Calculated properties

| compound | space group | theory | DOS near E_F (about ±0.2 eV) [states/eV per atom] | direction-averaged ω_p [eV] | intraband plasma energy for polarisation parallel to the basal plane [eV] | intraband plasma energy for polarisation parallel to the c axis [eV] | ⟨ρλ⟩ (orientational average) [10⁻¹⁶ Ω m²] | basal-plane resistivity scaling figure of merit (ρ_0λ) [10⁻¹⁶ Ω m²] |
|---|---|---|---|---|---|---|---|---|
| trigonal In₂AlP₂As | P3̄m1 | DFT-r2SCAN | 0.404 | 4.988 | 5.038 | 4.887 | 15.06 | 14.53 |